DFT results

* SnGeO2 in P4/nmm: DFT-LDA lowest zone-center optical phonon frequency (negative if imaginary) 49.64 cm⁻¹
* ordered Mg0.8Zn0.2O in I4/m: r2SCAN meta-GGA lowest zone-center optical phonon frequency (negative if imaginary) 199.0 cm⁻¹, mean high-frequency relative permittivity 3.304, direction-averaged n(0) 1.818, optical birefringence (extraordinary minus ordinary) 0.016
* Hf3Cu in P4/mmm, on the lattice of Hf3Pd: GGA-PBEsol lowest zone-center optical phonon frequency (negative if imaginary) 82.86 cm⁻¹, phonon-limited basal-plane resistivity at 300 K 41.61 μΩ cm, c-axis ρe-ph at 300 K 79.55 μΩ cm, λep 0.667, conduction-electron mean free path at 300 K 2.705 nm
* Cd3In2GaP3Se3 in Cm, at 2 GPa: HSE06 hybrid DFT lowest zone-center optical phonon frequency (negative if imaginary) 45.09 cm⁻¹
* TaWNiCu in Pmmm: r2SCAN meta-GGA lowest zone-center optical phonon frequency (negative if imaginary) 106.9 cm⁻¹
* Hf3In3Al2 in P-62m: SevenNet-l3i5 (machine-learned potential) (remark: doubtful: it relaxed to a cell whose proportions differ from the given one's by over 8%) lowest zone-center optical phonon frequency (negative if imaginary) 56.67 cm⁻¹
* Cu3Au-type Pt3Cd: DFT-LDA lowest zone-center optical phonon frequency (negative if imaginary) 117.6 cm⁻¹
* Ca2TaN3 in C2/c: HSEsol lowest zone-center optical phonon frequency (negative if imaginary) 108.3 cm⁻¹
* ordered In0.2Al0.8Sb0.2As0.8 in Imm2, +1.5% biaxial strain in the (001) plane: r2SCAN meta-GGA lowest zone-center optical phonon frequency (negative if imaginary) 55.63 cm⁻¹, mean high-frequency relative permittivity 9.463, direction-averaged n(0) 3.076
* PtNiGeSi in Pmc21: SevenNet-0 (machine-learned potential) lowest zone-center optical phonon frequency (negative if imaginary) 51.61 cm⁻¹
* RaCaSe2 in R-3m, on the lattice of RaPbSe2: HISS lowest zone-center optical phonon frequency (negative if imaginary) 75.94 cm⁻¹
* Ag2AsS3 in Imm2: optB88-vdW lowest zone-center optical phonon frequency (negative if imaginary) 36.55 cm⁻¹
* BeHg3S4 in I-42m: PET-OMAD-S (machine-learned potential) lowest zone-center optical phonon frequency (negative if imaginary) 33.09 cm⁻¹
* Pt3Te5Se in R3: rVV10 lowest zone-center optical phonon frequency (negative if imaginary) 77.37 cm⁻¹
* orthorhombic CaZrO3 in Pnma: GGA-PBEsol lowest zone-center optical phonon frequency (negative if imaginary) 86.84 cm⁻¹, mean high-frequency relative permittivity 4.679, direction-averaged n(0) 2.163; vs experiment: refractive index = 2.06 (orthorhombic perovskite, at 589 nm, greatest principal value)
* Ta2Se3 in P21/m, -1.2% biaxial strain in the (100) plane: r2SCAN meta-GGA lowest zone-center optical phonon frequency (negative if imaginary) 73.58 cm⁻¹
* ordered Ga0.4Al0.6P in I-4m2, at 3 GPa: r2SCAN meta-GGA lowest zone-center optical phonon frequency (negative if imaginary) 82.92 cm⁻¹
* LaTiAu2Ga in I-4m2: PET-MAD-S 1.6 (machine-learned potential) lowest zone-center optical phonon frequency (negative if imaginary) 64.98 cm⁻¹
* Sb2Se3 in R-3c: r2SCAN meta-GGA lowest zone-center optical phonon frequency (negative if imaginary) 11.41 cm⁻¹
* Ga2AlBP4 in Amm2, -4.5% uniaxial strain along [010], other dimensions held: r2SCAN meta-GGA lowest zone-center optical phonon frequency (negative if imaginary) 82.60 cm⁻¹
* C6Br4O6Ru2 in C2/m: r2SCAN+D3(BJ) lowest zone-center optical phonon frequency (negative if imaginary) 35.11 cm⁻¹
* In3GaP4 in P3m1: PBEsol+D3(BJ) lowest zone-center optical phonon frequency (negative if imaginary) 43.63 cm⁻¹
* Sc2AuZn in P4/mmm: GGA-PBEsol lowest zone-center optical phonon frequency (negative if imaginary) 17.88 cm⁻¹
* Cd2Ag3 in Immm, -4.5% uniaxial strain along [001]: optB88-vdW lowest zone-center optical phonon frequency (negative if imaginary) 37.28 cm⁻¹
* KZrNO5 in C2/c: GGA-PBEsol lowest zone-center optical phonon frequency (negative if imaginary) -197.6 cm⁻¹, mean high-frequency relative permittivity 4.065, direction-averaged n(0) 2.016
* Se2I in C2/m: rVV10 lowest zone-center optical phonon frequency (negative if imaginary) -66.25 cm⁻¹
* ThCr2Si2-type LaNi2As2, +1.5% biaxial strain in the (001) plane: PET-MAD-S 1.6 (machine-learned potential) lowest zone-center optical phonon frequency (negative if imaginary) -50.97 cm⁻¹
* LuCoIrGe2 in I-4m2, -1.5% biaxial strain in the (001) plane: PET-OMat-S (machine-learned potential) lowest zone-center optical phonon frequency (negative if imaginary) 88.24 cm⁻¹
* Y2AuGe in Amm2, on the lattice of Y2PdGe: PET-OMat-S (machine-learned potential) lowest zone-center optical phonon frequency (negative if imaginary) 78.82 cm⁻¹
* LaZnGe in P4/nmm: PET-OMAD-S (machine-learned potential) lowest zone-center optical phonon frequency (negative if imaginary) 60.60 cm⁻¹
* Zr2PdSb3 in P-4m2: GGA-PBEsol lowest zone-center optical phonon frequency (negative if imaginary) 63.80 cm⁻¹
* MoCo4 in I4/m: MACE-MPA-0 (machine-learned potential) lowest zone-center optical phonon frequency (negative if imaginary) 125.0 cm⁻¹